Computed values

orthorhombic Ge<sub>2</sub>H<sub>6</sub>O<sub>2</sub>S (Cmcm) | TPSS | mean electron mass 0.82 electron masses
Cd7Se6Te (R3m) | r2SCAN meta-GGA | mean electron mass 0.09 electron masses
LiIn5S4Se4 (P-42m), -1% uniaxial strain along [110] | r2SCAN meta-GGA | mean electron mass 0.19 electron masses
YAuSnS3 (Cmcm) | GGA-PBEsol | mean electron mass 0.34 electron masses
orthorhombic K<sub>8</sub>Li<sub>3</sub>NaP<sub>4</sub> (Imm2) | GGA-PBEsol | mean electron mass 0.17 electron masses
orthorhombic C<sub>16</sub>H<sub>8</sub>S<sub>3</sub> (P2<sub>1</sub>2<sub>1</sub>2<sub>1</sub>) | r²SCAN+rVV10 | mean electron mass 3.58 electron masses
orthorhombic In<sub>2</sub>N<sub>6</sub>Sc<sub>3</sub>Y (Amm2), -1.2% (001) biaxial strain | GGA-PBEsol (remark: doubtful) | mean electron mass 0.36 electron masses
monoclinic C<sub>28</sub>H<sub>22</sub>O<sub>2</sub>S<sub>4</sub> (P2<sub>1</sub>/c) | rVV10 | mean electron mass 2.77 electron masses
LiScRhSb (F-43m) | r²SCAN+rVV10 | mean electron mass 0.48 electron masses
ordered SnSe<sub>0.75</sub>Te<sub>0.25</sub>, two-dimensional (2D) nanosheet, strained +0.75% along both in-plane axes | SCAN+rVV10 (remark: doubtful) | mean electron mass 0.17 electron masses
YSeCl (Pmmn) | MGGAC | mean electron mass 2.18 electron masses
rhombohedral carbonyl sulfide (R3m), under an applied pressure of 4.5 GPa | r²SCAN+D3(BJ) | mean electron mass 1.36 electron masses
triclinic C<sub>6</sub>H<sub>22</sub>Br<sub>4</sub>N<sub>2</sub>Sn (P-1), under an applied pressure of 2 GPa | r2SCAN meta-GGA | mean electron mass 1.05 electron masses
rhombohedral Ba<sub>2</sub>I<sub>6</sub>Sn (R-3m), same cell size and shape as Sr<sub>2</sub>SnI<sub>6</sub> | r2SCAN meta-GGA | mean electron mass 0.43 electron masses
orthorhombic C<sub>2</sub>Cl<sub>4</sub>N<sub>3</sub>P (Cmcm), under an applied pressure of 1.5 GPa | r²SCAN+D3(BJ) (remark: doubtful) | mean electron mass 3.25 electron masses
C2H6N10O2 (P-1) | PBEsol+D3 | mean electron mass 3.41 electron masses
orthorhombic F<sub>3</sub>GeI (Cmc2<sub>1</sub>), under an applied pressure of 3 GPa | r²SCAN+rVV10 | mean electron mass 0.50 electron masses
triclinic C<sub>9</sub>H<sub>5</sub>N (P-1), under an applied pressure of 1.5 GPa | HSE06+D3(BJ) (remark: doubtful) | mean electron mass 2.19 electron masses
tetragonal tungsten trioxide (P4/ncc), [001] axis strained uniaxially by +0.75% | r2SCAN meta-GGA (remark: doubtful) | mean electron mass 0.31 electron masses [experimental value: unstrained WO3 (P21/c): electron mass 0.9 m_e (298 K, approximate value)]
orthorhombic C<sub>6</sub>H<sub>11</sub>AuCl<sub>2</sub>S<sub>3</sub> (P2<sub>1</sub>2<sub>1</sub>2<sub>1</sub>), [001] axis strained uniaxially by +2% | rVV10 | mean electron mass 1.81 electron masses
CH7N7O4 (Pc), -2% biaxial strain in the (001) plane | rVV10 (remark: doubtful) | mean electron mass 5.31 electron masses
orthorhombic Pb<sub>2</sub>Se<sub>3</sub>Sr (Immm) | OFR2 | mean electron mass 0.22 electron masses
rhombohedral HgPb<sub>3</sub>S<sub>7</sub>Zn<sub>3</sub> (R3m) | GGA-PBEsol | mean electron mass 0.83 electron masses
orthorhombic silica (Ama2) | TASK | mean electron mass 0.58 electron masses [experimental value: SiO2 (amorphous): electron mass 0.5 m_e (film, tunnelling effective mass, thermally grown thin oxide, Fowler-Nordheim tunnelling)]
A-type yttrium oxide (P-3m1), -3% uniaxial deformation along [11-20], cell otherwise fixed | GLLB-SC | mean electron mass 0.89 electron masses
K3AsP2 (C2/c) | r2SCAN meta-GGA | mean electron mass 2.24 electron masses
triclinic C<sub>18</sub>H<sub>16</sub>N<sub>2</sub>O<sub>4</sub> (P-1), -2% (100) biaxial strain | HSE06+D3 (remark: doubtful) | mean electron mass 3.18 electron masses
InBiSb2S3Te3 (Cm), Cm order with 100% unlike pairs | r²SCAN+D3(BJ) | mean electron mass 0.20 electron masses
tetragonal As<sub>2</sub>Ba<sub>2</sub>Ca<sub>2</sub>O (I4/mmm) | DFT-LDA | mean electron mass 0.16 electron masses
MgAlInSiO6 (R3) | r²SCAN+rVV10 | mean electron mass 0.38 electron masses
triclinic C<sub>4</sub>H<sub>6</sub>N<sub>4</sub>O<sub>3</sub>S<sub>2</sub> (P-1), under an applied pressure of 4 GPa | HSE06+D3(BJ) (remark: doubtful: the cell isn't fully relaxed) | mean electron mass 2.18 electron masses
orthorhombic Au<sub>2</sub>I<sub>4</sub>KTl (I222), -2.4% (010) biaxial strain | MN12-SX | mean electron mass 0.88 electron masses